Simulation summary

At the MS-PBEl level, a neutral V-on-Si antisite (next to 2 Hf, 2 Si and 4 Ti) in HfTi2VSi8 [P1] (36-atom cell) shows a D(E) averaged from about 0.4 eV below to about 0.4 eV above E_F of 0.379 states/eV per atom. At the GGA-PBEsol level, Ni2CuAl [R-3m] shows a D(E) averaged from about 0.4 eV below to about 0.4 eV above E_F of 1.040 states/eV per atom, a spin polarization near the Fermi level of -16.91 %, a G_VRH of 71.10 GPa, a Young's modulus E in the Hill approximation of 187.2 GPa, a C11 of 270.7 GPa and a C12 of 125.1 GPa.